First-principles data

Q: What does hybrid DFT (HSE06) give for an N vacancy with added H and F near the interface of Si3N4 on the polar faces of GaN (amorphous Si<sub>3</sub>N<sub>4</sub> on GaN(0001) (Ga face), interface no. 1, 1.2 Å from the interface into the Si<sub>3</sub>N<sub>4</sub>) (remark: one site in one model; a metastable level; this method missed its lab check)?
A: The thermodynamic charge transition level ε(0/-1) referenced to the GaN valence band maximum is 2.87 eV.

Task: estimate the r2SCAN on HSE06 geometries result for a Zr dopant on a Si site adjacent to an interstitial F atom in α-quartz silicon dioxide (charge 0, spin 1/2, about C1 symmetry, nucleus: Si with 4 O at 1.61 to 1.63 Å, 3.53 Å from the atom with the most spin).
Answer: net unpaired spin inside the atomic Voronoi polyhedron 0.000 electrons

Task: estimate the DFT (r2SCAN) result for one impact of a neutral 25 eV Kr atom on surface obtained by adding 13.5 F atoms per nm² to pristine Si(100) with tilted dimers in p(2×2) order (perpendicular incidence, aimed 0.1 Å off the highest Si atom, path 1.30 Å from F (0.8 Å above the top) and 1.50 Å from F (0.6 Å above the top), substrate at 0 K, at maximum force on the projectile) (remark: not checked against measurements; one trajectory, not a mean).
Answer: relative potential energy (reference: substrate at rest, projectile far from the surface) 10.26 eV

Task: estimate the optB86b-vdW on r2SCAN geometries result for vacancy-mediated migration of Li in niobium subnitride (space group P-31m) (on the Nb sublattice, in a pair with one Nb vacancy) (remark: the same calculation in r2SCAN missed its lab check).
Answer: diffusion activation energy at constant vacancy concentration 2.72 eV

Task: estimate the binary-encounter-Bethe (BEB) theory on G0W0 levels//ωB97X-D3(BJ) result for gaseous SbOBr3 (name: tribromooxoantimony) (remark: not checked against measurements).
Answer: electron energy at the peak of the ionisation cross section 66 eV

Task: estimate the r2SCAN on HSE06 geometries result for a Ta dopant on a Si site in 4H-carborundum (space group P6<sub>3</sub>mc) (4H polytype, charge -1, spin 1, on the quasi-cubic site of Si, about C3v symmetry, nucleus: C with 3 Si at 1.83 to 1.84 Å and 1 Ta at 2.07 Å, 2.07 Å from the atom with the most spin, mean of 3 alike) (remark: rough, as it's sensitive to the k-mesh; in a test radical the isotropic part was over 25% off the all-electron value).
Answer: A<sub>iso</sub>(¹³C) -2.86 MHz and dipolar ¹³C hyperfine coupling constant T (A∥ = a<sub>iso</sub> + 2T) 1.20 MHz

Task: estimate the G0W0@ωB97X-D3(BJ)//ωB97X-D3(BJ) result for gaseous Se(OEt) (name: ethoxoselenium) (remark: not checked against measurements).
Answer: ionization energy of occupied level 1, counted from the highest, degenerate levels grouped 8.8 eV, ionization energy of occupied level 2, counted from the highest, degenerate levels grouped 9.2 eV, ionization energy of occupied level 3, counted from the highest, degenerate levels grouped 9.5 eV, ionization energy of occupied level 4, counted from the highest, degenerate levels grouped 11.4 eV, ionization energy of occupied level 5, counted from the highest, degenerate levels grouped 12.2 eV and ionization energy of occupied level 6, counted from the highest, degenerate levels grouped 12.3 eV

Task: estimate the PW6B95-D3(BJ)//ωB97X-D3(BJ) result for the gas-phase ligand exchange MoO2Cl2 + BBr3 → MoO2BrCl + BBr2Cl (remark: not checked against measurements).
Answer: 298 K reaction enthalpy -16.7 kJ mol⁻¹

Q: What does ωB97X-D3(BJ) give for the activated complex of the gas-phase reaction in which Si<sub>2</sub>Cl<sub>6</sub> silylates Al(CH<sub>3</sub>)<sub>2</sub>Cl to yield Al(SiCl<sub>3</sub>)(CH<sub>3</sub>)<sub>2</sub> and SiCl<sub>4</sub> (singlet reaction channel)?
A: The breaking Al–Cl bond length is 2.47 Å, the Al–Cl Mayer BO (bond being broken) is 0.39, the r_Si–Si (bond being broken) is 2.69 Å, the Mayer bond order of the breaking Si-Si bond is 0.56, the Al···Si separation in the nascent bond is 2.72 Å and the Mayer bond order of the incipient Al···Si bond is 0.24.

Task: estimate the G0W0@ωB97X-D3(BJ)//ωB97X-D3(BJ) result for gaseous Mo(EtCp)(CO) (name: carbonyl(ethylcyclopentadienyl)molybdenum) (remark: not checked against measurements).
Answer: ionization energy of occupied level 1, counted from the highest, degenerate levels grouped 6.5 eV, ionization energy of occupied level 2, counted from the highest, degenerate levels grouped 6.6 eV, ionization energy of occupied level 3, counted from the highest, degenerate levels grouped 6.9 eV, ionization energy of occupied level 4, counted from the highest, degenerate levels grouped 7.1 eV, ionization energy of occupied level 5, counted from the highest, degenerate levels grouped 9.2 eV and ionization energy of occupied level 6, counted from the highest, degenerate levels grouped 9.5 eV

Q: What does ωB97M-V//ωB97X-D3(BJ) give for the gas-phase protolysis Ni(EtCp)2 + N2H4 → Ni(NH2NH)(EtCp) + EtCpH (EtCpH: 1-ethylcyclopentadiene) (remark: this method missed its lab check on activation energies)?
A: The 298 K activation enthalpy for the singlet channel measured from the separated-reactant asymptote is 130.6 kJ mol⁻¹.

Q: What does RPBE on r2SCAN+rVV10 geometries give for a tetragonal-phase (P4mm) PbTiO<sub>3</sub> (001) capacitor with a SrO-ended SrRuO<sub>3</sub>(001) lower electrode and a SrO-ended SrVO<sub>3</sub>(001) upper electrode, shorted (17 cation planes thick, ending in TiO2, cubic perovskite SrRuO3 and cubic perovskite SrVO3 strained to fit the film, abrupt single-domain model, polarized away from the top interface) (remark: the same calculation in HSE06 missed its lab check; carriers spilled into the film in r2SCAN+rVV10, so barriers and fields reflect a pinned band edge, not the interface)?
A: The n-type SBH (polarization away from the interface) is 0.82 eV, the electron Schottky barrier height with polarization pointing toward the interface is -0.29 eV, the p-type SBH (polarization away from the interface) is 0.88 eV and the depth of the valence-band maximum below the electrode Fermi level (P toward the interface) is 1.98 eV.